First-principles data

C1 N5 Ta2 W4 (P3m1, trigonal) by PET-OMat-S (machine-learned potential) → compression modulus 354 GPa
B6 Eu3 Fe2 Rh6 (Fmmm, orthorhombic) by PBE+U → ΔEf -0.5 eV atom⁻¹